Simulation summary

cubic Ni₇Zr₄Ge₆ (Im-3m)
functional: PET-OMat-S (machine-learned potential)
lowest ω_opt(Γ) (< 0 if imaginary): 50.42 cm-1

IrCu4Ag4 (I4/mmm)
functional: PET-OMat-S (machine-learned potential)
lowest ω_opt(Γ) (< 0 if imaginary): 69.60 cm-1